Calculated properties

At the HSE06 on r²SCAN+rVV10 geometries level, B1-phase Al0.75Sc0.25N with Ga occupying 8.33% of cation sites (fully relaxed Al32Sc12Ga4N48 supercell, one special quasi-random structure) (remark: not checked against measurements) shows an E_VBM − E_VBM(wurtzite), aligned at the anions of 1.02 eV and a lowest unoccupied level relative to that of the wurtzite phase, aligned at the anions of -0.72 eV.
According to a collision-limit estimate on r²SCAN-D4//PBE0-D3(BJ), the gas-phase reaction ZnH(OEt) → ZnH + OEt (remark: not checked against measurements) has a log10(k∞,max/s⁻¹) at 200 °C of -20.1, a log10(k∞,max/s⁻¹) at 300 °C of -13.5 and a log10(k∞,max/s⁻¹) at 400 °C of -8.8.
At the PBE0-D3(BJ) level, the gas-phase reaction Ag(NH2) → Ag + NH2 shows a d_reactant(Ag-N), leaving ligand of 2.050 Å, a cumulative Wiberg-Mayer bond order of the leaving ligand to the remaining fragment of 0.86, a relaxed force constant of the breaking bond of 182 N/m, a QTAIM charge of the leaving ligand in the reactant of -0.39 e and an electronic bond dissociation energy without fragment relaxation of 177 kJ mol⁻¹.
According to r²SCAN ΔSCF, an In atom (with a share of the trapped electrons; neighbours O at 2.08, 2.13 and 2.14 Å; nearest metal In at 2.66 Å; 4.4 Å from the defect) at interstitial H (charge -1; as a hydroxyl; nearest metals Zn at 2.2 Å, Zn at 2.3 Å, In at 2.5 Å, Zn at 2.7 Å and Zn at 2.9 Å) in amorphous In-Ga-Zn-O (In:Ga:Zn = 1:1:4) (remark: not checked against measurements; a learned potential made the glass; metals trap two of the electrons, and in HSE06 such forms are almost never as stable as charge +1; includes a lasting rearrangement of the glass; without the cell's charged background, about 0.2 eV higher per unit of positive charge) has an In 3d core-level shift (CLS) from the mean In binding energy in the pristine film of -0.26 eV.